Computed values

DFT-r2SCAN run on B in an interstitial site at the coincidence boundary between WSi2(110) (tetragonal) and SiC(111) (3C polytype, Si-terminated), one solute atom per 0.71 nm², matched at 4:9 surface cells, rotated by 0.2°, SiC strained by -1.7% and -2.5% (remark: not checked against measurements; an idealized interface, with no sites tried inside the SiC) finished: segregation energy at the most stable site, relative to an interstitial site in bulk WSi2 (negative = favourable) = -2.65 eV
DFT-r2SCAN run on carbon interstitial solute in the (112)[1-10] symmetric tilt grain boundary of WSi2 with the C11b structure, one solute atom per 0.82 nm² (remark: not checked against measurements) finished: segregation energy at the most stable site, relative to an interstitial site in bulk WSi2 (negative = favourable) = -2.29 eV